GdZnAl (P63/mmc) by r²SCAN -> net magnetic moment 2.53 μB/atom
CuSnF6 (P-1) by r²SCAN+U (remark: the magnetic order is undecided) -> net magnetic moment 0.00 μB/atom
CsF<sub>6</sub>MgV (Imma, No. 74) by r²SCAN+U -> net magnetic moment 0.00 μB/atom
NSc<sub>2</sub> (R-3m, No. 166) by GGA-PBEsol -> net magnetic moment 0.00 μB/atom
Ge<sub>2</sub>SiSn (I-42d, No. 122) by HSE -> net magnetic moment 0.00 μB/atom
CaCu<sub>2</sub>S<sub>3</sub>SeSi (Cm, No. 8) by r²SCAN -> net magnetic moment 0.00 μB/atom
CaP<sub>2</sub>Pd<sub>2</sub> (I4/mmm, No. 139) by r²SCAN -> net magnetic moment 0.00 μB/atom
tetragonal P<sub>2</sub>Zn by r²SCAN -> net magnetic moment 0.00 μB/atom
CoSnZr (P-62m, No. 189) by r²SCAN -> net magnetic moment 0.00 μB/atom
V10Ge3Si3 (Fmm2) by r²SCAN (remark: the magnetic order is undecided) -> net magnetic moment 0.00 μB/atom
Ga<sub>6</sub>Li<sub>5</sub> (Cmmm, No. 65) by r²SCAN -> net magnetic moment 0.00 μB/atom
C<sub>5</sub>MoTi<sub>4</sub> (R-3m, No. 166) by r²SCAN -> net magnetic moment 0.00 μB/atom
pyrochlore Hf<sub>2</sub>O<sub>7</sub>Y<sub>2</sub> by r²SCAN+rVV10 -> net magnetic moment 0.00 μB/atom
P<sub>2</sub>Se<sub>6</sub>TlY (P2<sub>1</sub>, No. 4) by r²SCAN+rVV10 -> net magnetic moment 0.00 μB/atom
CaO<sub>3</sub>Sn (I4/mcm, No. 140) by r²SCAN -> net magnetic moment 0.00 μB/atom
Be<sub>2</sub>GeP<sub>4</sub>Si (I-4, No. 82) by r²SCAN -> net magnetic moment 0.00 μB/atom
BaCuVO3(PO4) (Pnma) by r²SCAN+U -> net magnetic moment 0.00 μB/atom
LaLuO3 (Pnma) by r²SCANh -> net magnetic moment 0.00 μB/atom
Fe4CoAl2 (I4/mmm) by r²SCAN -> net magnetic moment 1.35 μB/atom
zinc-blende CdTe (F-43m, No. 216) by r²SCANh -> net magnetic moment 0.00 μB/atom
GeSi<sub>7</sub> (R-3m, No. 166) by r²SCAN -> net magnetic moment 0.00 μB/atom
BaIn<sub>3</sub>RhSn (Pmma, No. 51) by r²SCAN -> net magnetic moment 0.00 μB/atom
Be<sub>4</sub>NbTc (F-43m, No. 216) by r²SCAN -> net magnetic moment 0.00 μB/atom
AgHg<sub>12</sub> (Im-3, No. 204) by r²SCAN -> net magnetic moment 0.00 μB/atom